Computed values

Task: estimate the r2SCAN-L result for U3Si in I4/mcm.
Answer: density of states within about 0.2 eV of the Fermi level 2.127 states/eV per atom and energy relative to the Pm-3m structure -24.49 meV/atom

Q: What does WC give for Zr₂PdNi₃Al₂ in P3m1, trigonal (remark: doubtful: the average over energy may be far from the value at the Fermi level itself, and can even change the other way)?
A: The density of states within about 0.2 eV of the Fermi level is 0.669 states/eV per atom.

Q: What does SG4 give for Ni₂Pd₄Ge₃ in Amm2, orthorhombic (+2% biaxial strain in the (001) plane)?
A: The density of states within about 0.2 eV of the Fermi level is 0.322 states/eV per atom.

Q: What does GGA-PBEsol give for LaMnAl₆ in P4/mmm, tetragonal (on the lattice of SrMnAl6)?
A: The density of states within about 0.2 eV of the Fermi level is 0.489 states/eV per atom, the spin polarisation near the Fermi level is -28.52 %, the largest spin moment on one atom is 2.349 μB, the magnetocrystalline anisotropy (positive for an easy axis) is -0.037 meV/atom, the magnetocrystalline anisotropy per volume (positive for an easy axis) is -0.308 MJ/m³ and the orbital moment of the most magnetic element is 0.027 μB.